DFT results

Sc5InN6 in Pmmm, neutral N vacancy (site 2 of 4), 24-atom cell by r²SCAN -> average outward displacement of the defect's nearest neighbors 0.032 Å, max. displacement of host atoms 0.095 Å
LiGaI4 in I-4, no. 82, neutral gallium vacancy, 48-atom cell by r²SCAN -> average outward displacement of the defect's nearest neighbors -0.322 Å, max. displacement of host atoms 0.910 Å